{"formula": "fluorinated monoclinic ZrO2(-111), with 18.0 F per nm²", "case": "etch step HCl(g) → Cl (on 1 Zr) + H (on 1 O), with the surface's Zr-F, Zr-F and Zr-F formed, and F-Zr, Zr-F and Zr-F parted (HCl splitting its H-Cl bond, starting over Zr and O), computational cell spanning 1.33 nm² in the surface plane", "xc": "r2SCAN+rVV10", "remark": "the saddle covers only a later part of the step; the surface is metastable, as it has a lower form; charges from the smooth valence density", "total Bader charge of the atoms that came from the gas (at the transition state) [e]": 0.02}